DFT results

[DFT-r2SCAN] CdZn3Se3Te [P3m1], (11-20) surface, 10.3 Å film: EA = 3.7 eV
[WC] GaAl₂P₂Sb [I-4m2], (100) slab, d_slab = 8.0 Å: EA = 4.2 eV
[DFT-HSE06] Hf₂S₃Se, tellurium-on-selenium substitution in a sheet, 1-in-6 replacement: EA = 5.0 eV
[r²SCAN+D3(BJ)] ZrS2I2, Cl substituting for I in a sheet, 1 in 12: EA = 4.6 eV
[TASK] MgCd₃SSe₃ [Cm], (010) slab, d_slab = 6.4 Å: EA = 2.8 eV
[DFT-PBEsol] InGaAsSb [P3m1], (11-20) slab, d_slab = 4.3 Å: EA = 3.7 eV
[DFT-HSE06] Tl₂PtCl₄Br₂ [I4/mmm], (101) slab, d_slab = 11.4 Å: EA = 4.7 eV
[DFT (LDA)] NbS₂F₂ [P-1], atomically thin sheet, 1-layer slab: EA = 3.9 eV